## CsSc(HPO₄)₂ (P2₁/c)
HSE06 results
theoretical band gap: 7.1 eV

## CsZnTiOF₅ (Imma)
HSE06 results
theoretical band gap: 4.9 eV

## Sr₂CuO₂F (R3̄m)
HSE06 results
theoretical band gap: 3.8 eV

## BaRh₂Ga₂ (Fddd)
r²SCAN results
theoretical band gap: 0.0 eV

## AcMnOTe₂ (C2/m)
HSE06 results
theoretical band gap: 0.0 eV

## CsPuSn₂Br₈ (P1̄)
HSE06 results
theoretical band gap: 3.0 eV

## Pd8ZnBi2 (C2/m)
r²SCAN results
theoretical band gap: 0.0 eV

## Na₄Y₃CrS₈ (R3̄m)
HSE06 results
theoretical band gap: 2.3 eV